Compound	Case	Method	Remark	Hirshfeld magnetic moment of Zn [μB]	M_tot [μB]
one Zn adatom on unsupported monolayer graphene bearing a divacancy in the 555-777 configuration	in its adsorbed configuration	r²SCAN+rVV10	the spin state depends on the k-mesh	0.00	0